DFT results

Task: estimate the ωB97M-V//ωB97X-D3(BJ) result for gaseous CoBr(CO)2 (name: bromodicarbonylcobalt) (remark: not checked against measurements; unsure, as CCSD(T) disagrees; spin-contaminated).
Answer: adiabatic electron affinity 1.57 eV

Q: What does ωB97M-V//ωB97X-D3(BJ) give for gaseous HOSO3 (remark: not checked against measurements)?
A: The adiabatic electron affinity is 4.74 eV.

Q: What does ωB97M-V//ωB97X-D3(BJ) give for gaseous Ta(vinyl)F3 (name: trifluoro(vinyl)tantalum) (remark: not checked against measurements)?
A: The adiabatic electron affinity is 1.28 eV.

Q: What does CCSD(T)//ωB97X-D3(BJ) give for gaseous GaMe2(iPr) (name: isopropyldimethylgallium) (remark: not checked against measurements; the ion is at best metastable)?
A: The adiabatic electron affinity is 0.02 eV and the vertical detachment energy of the anion is 0.75 eV.

Q: What does ωB97M-V//ωB97X-D3(BJ) give for gaseous HfCl3(OMe2) (name: trichloro(dimethyl ether)hafnium) (remark: not checked against measurements)?
A: The adiabatic electron affinity is 0.79 eV.

Q: What does B2GP-PLYP-D3(BJ)//ωB97X-D3(BJ) give for gaseous SiH3(StBu) (name: (tert-butanethiolato)silane) (remark: not checked against measurements; the ion is at best metastable)?
A: The adiabatic electron affinity is -0.66 eV and the vertical detachment energy of the anion is 1.02 eV.

Task: estimate the B2GP-PLYP-D3(BJ)//ωB97X-D3(BJ) result for gaseous IrMe2 (name: dimethyliridium) (remark: not checked against measurements; a ground state's spin is unsure).
Answer: adiabatic electron affinity 1.13 eV and vertical detachment energy of the anion 1.09 eV

Task: estimate the ωB97M-V//ωB97X-D3(BJ) result for gaseous HOCHCH2OH (remark: not checked against measurements).
Answer: adiabatic electron affinity (optimised anion fragmented but still loosely held together) 2.63 eV